Computed values

| Compound | Space group | Method | Bulk modulus [GPa] |
|---|---|---|---|
| thallium mercury bromide Tl2HgBr4 | P2_1, #4 | r2SCAN+rVV10 | 15 |